compound  space group  system  method  result
V₂TaMn₃  P4/mmm  -  r2SCAN meta-GGA  DOS near EF (about ±0.2 eV) 0.292 states/eV per atom
Al₂B₃As₃Sb₂  Imm2  -  SG4  DOS near EF (about ±0.2 eV) 0.123 states/eV per atom
CoNiCu  P3m1  -  GGA-PBEsol  DOS near EF (about ±0.2 eV) 1.059 states/eV per atom; mean Fermi speed 3.004 10⁵ m/s; spin polarization ratio near the Fermi energy -67.24 %; max. atomic spin moment ms 1.570 μ_B
VRuCu₂  P4/mmm  -  GGA-PBEsol  DOS near EF (about ±0.2 eV) 0.767 states/eV per atom; mean Fermi speed 2.944 10⁵ m/s; Hill shear modulus 75.72 GPa; Young's modulus (Voigt–Reuss–Hill average) 203.8 GPa; C11 286.1 GPa; C12 237.5 GPa
Fe₆InSb  P4/mmm  +2.4% equibiaxial strain in (001)  GGA-PBEsol  DOS near EF (about ±0.2 eV) 0.911 states/eV per atom; spin polarization ratio near the Fermi energy -39.61 %; max. atomic spin moment ms 2.418 μ_B; magnetocrystalline anisotropy energy (MAE, easy axis positive) -0.107 meV per atom; MCA energy density (+ easy axis, − easy plane) -1.295 MJ/m³; orbital magnetic moment of the most magnetic element 0.063 μ_B
Nb₅Ru  P4/mmm  -  HSE06 hybrid DFT  DOS near EF (about ±0.2 eV) 0.616 states/eV per atom
Ir₃CuAl₃  R3m  -3.6% equibiaxial strain in (101̄0)  OFR2  DOS near EF (about ±0.2 eV) 0.590 states/eV per atom
Cr₂Pd₃Pt₅  Pm  ferromagnetic (001) sheets with alternating magnetization  OFR2  DOS near EF (about ±0.2 eV) 1.203 states/eV per atom; max. atomic spin moment ms 2.919 μ_B; ΔE vs. ferromagnetic start -149.4 meV per Cr atom
AgCuCoSn  Pmmm  -  PBEsol+SOC  DOS near EF (about ±0.2 eV) 0.644 states/eV per atom; mean Fermi speed 3.636 10⁵ m/s
TiMn₂Te₆  P3̄m1  -  HSE06 hybrid DFT  DOS near EF (about ±0.2 eV) 0.334 states/eV per atom; spin polarization ratio near the Fermi energy 65.07 %; max. atomic spin moment ms 3.862 μ_B
Ca2TiS2Se2  I4/mmm  on the lattice of Ca2HfS2Se2  r2SCAN meta-GGA  DOS near EF (about ±0.2 eV) 0.153 states/eV per atom
Ta₆V₂Pd  Immm  ε_[010] = +1%, uniaxial  HSE06 hybrid DFT  DOS near EF (about ±0.2 eV) 0.649 states/eV per atom; total energy per atom referenced to zero strain 1.189 meV per atom; axial stress under uniaxial loading (tensile positive) 2.192 GPa